Calculations on the reaction GaCH3(g) + H* → GaH(CH3)* (insertion in a surface bond) at a surface P atom on H:In0.5Ga0.5P(001)-2×2 (one H on each dimer, 1.28 nm² cell) with rev-vdW-DF2//r2SCAN+rVV10 (remark: not checked against measurements; one random arrangement of the alloy) yield an adsorption energy before reaction (negative if bound) of -0.73 eV and a reaction energy (from the separated reactants to the product) of -1.31 eV. Calculations on the etch step (*N)2(*NH)Si(NH2) + H2O(g) → (*N)2(*NH)Si(OH) + NH3(g) (H2O replacing NH2) on β-Si3N4(0001) with 6.0 NH2 and 6.0 NH per nm² (1.50 nm² cell) with ωB97M-V//r2SCAN+rVV10 (remark: not checked against measurements) yield an adsorption energy before reaction (negative if bound) of -0.39 eV, a reaction energy (from the separated reactants to the separated products) of -0.68 eV, a reaction energy (from the separated reactants to the adsorbed products, before desorption) of -0.92 eV and a desorption energy of the gaseous product of 0.24 eV. With rev-vdW-DF2//r2SCAN+rVV10, we obtain for the etch step NF3(g) → 2 F (each on 2 Rh) + F (on 3 Rh) + N (on 3 Rh) (NF3 breaking its N-F bond) on bare Rh(111) (0.99 nm² cell) (remark: not checked against measurements; its electronic state is in doubt; r2SCAN+rVV10's magnetism here may be an artefact) an adsorption energy before reaction (negative if bound) of -0.41 eV and a reaction energy (from the separated reactants to the product) of -6.12 eV. Calculations on the etch step SOCl2(g) → Cl (on 1 Ti) + SOCl (on 1 O and 1 Ti) (SOCl2 breaking its S-Cl bond) on bare anatase TiO2(101) (1.16 nm² cell) with r2SCAN+rVV10 (remark: not checked against measurements) yield an adsorption energy before reaction (negative if bound) of -0.83 eV and a reaction energy (from the separated reactants to the product) of -1.34 eV. With rev-vdW-DF2//r2SCAN+rVV10, we obtain for the reaction SiCl2(g) + Cl* → SiCl3* (insertion in a surface bond) at a surface Si atom on Cl-covered Si(001)-2×1, strained by +1.5% in its plane (2.44 nm² cell) (remark: not checked against measurements) an adsorption energy before reaction (negative if bound) of -0.25 eV and a reaction energy (from the separated reactants to the product) of -1.40 eV. Calculations on the etch step (*O)3Si(OH) + H2O(g) → (*O)2Si(OH)2 + *OH (H2O breaking the Si-O back bond) on amorphous SiO2 with 4.1 OH per nm² (at a site where one Si atom starts bonded to O at 1.60, O at 1.63, O at 1.64, O at 1.64 Å, 1.45 nm² cell) with ωB97M-V//r2SCAN+rVV10 (remark: not checked against measurements; one patch of a glass that a learned potential made; one site of one small amorphous model; the surface is metastable, as it has a lower form) yield an adsorption energy before reaction (negative if bound) of -0.58 eV, a reaction energy (from the separated reactants to the product) of -0.89 eV and a reaction energy (from the separated reactants to the product, at the best site found) of -1.18 eV. Calculations on the reaction NH3(g) → NH2* + H* (dissociative adsorption) at two neighbouring atoms of a step's edge (bare C and bare C) on otherwise hydrogen-covered (0001) face of 4H-SiC with bilayer steps (2.62 nm² cell) with r2SCAN+rVV10 (remark: not checked against measurements) yield an adsorption energy before reaction (negative if bound) of -1.12 eV and a reaction energy (from the separated reactants to the product) of -2.69 eV. With RPBE//r2SCAN+rVV10, we obtain for the etch step *Hf + *OH + HBr(g) → *Hf-Br + H2O(g) (HBr turning OH into H2O; once the site has reacted with 1 HBr) on bare monoclinic HfO2(001) (1.06 nm² cell) (remark: not checked against measurements; the reference surface relaxed to a lower form; the surface is metastable, as it has a lower form) an adsorption energy before reaction (negative if bound) of -0.01 eV, a reaction energy (from the separated reactants to the separated products) of -0.11 eV, a reaction energy (from the separated reactants to the adsorbed products, before desorption) of -0.18 eV and a desorption energy of the gaseous product of 0.08 eV.